Ti5In (Amm2, No. 38) was studied in PBEsol, where its Debye temperature from elastic constants equals 285.9 K. Within HSE06, K2PdS2(010) (Cmc21, No. 36) (5.7 Å thick layer) is found to have an electron affinity of 1.31 eV. O replacing F (O_{F}) (1-fold site) in cesium tetrafluoroantimonate(III) (CsSbF4) (C2, No. 5) (1 of 16 replaced) was studied in DD-PBE0 (remark: doubtful), where its calculated largest spacing between adjacent energy levels near the Fermi level equals 4.680 eV. Within HSE06+BSE, zinc-blende ScN (F-43m) is found to have an Eb (lowest direct exciton) of 0.437 eV, a lowest bright exciton energy of 3.292 eV and a refractive index n at 589 nm with electron-hole interaction of 2.642. Experimentally, ScN (Fm-3m) has a refractive index of 2.46.